DFT results

Crystal	Space group	Method	Result
AcMn3Cr4O12	Im-3, cubic	r2SCAN+U	occupation n_5f per Ac atom 0.5; centroid of the occupied Ac 5f PDOS (E_VBM = 0) -3.54 eV; occupation n_2p per O atom 5.0; centroid of the occupied O 2p PDOS (E_VBM = 0) -3.49 eV
NiIr	R-3m, rhombohedral	DFT (r2SCAN)	Ni 3d partial density of states at the Fermi level per eV per Ni atom 1.17; Ir 5d partial density of states at the Fermi level per eV per Ir atom 0.89
NaPbPdO4	C2/c	DFT (r2SCAN)	energy above hull (E_hull) 54 meV per atom; cohesive energy 3.76 eV per atom; volumetric mass density 6.73 g/cc; E_form (SOC) -0.965 eV per atom
KNpO3	Pnma	r2SCAN+U	mean K Bader volume 18.4 Å3; mean Np Bader volume 15.2 Å3; mean O Bader volume 15.3 Å3